Simulation summary

r2SCAN+rVV10 gives tBuNH2 adsorbed on bare W(110) (undissociated, 0.88 molecules/nm²) a shortest bond length between an N atom of the adsorbate and an W atom of the surface of 2.30 Å, a maximum adsorption-induced C–N bond length change of 0.033 Å and a maximum adsorption-induced C–H bond length change of 0.012 Å.